BeAg2SiTe3Se [P1] by PBEsol (remark: doubtful) => electron band mass 0.27 m_e